Calculated properties

Crystal  Space group  Functional  Remark  net magnetic moment μ [μB/atom]
Na2Ge2AsP  R3m, no. 160  GGA-PBE  -  0.00
Zr-Ir-In compound Zr6IrIn2  P-62m, no. 189  r²SCAN  the magnetic order is undecided  0.12
NaAsF6  R-3  HSE  -  0.00
Li-Mg-In compound LiMg2In2  Immm, no. 71  r²SCAN  -  0.00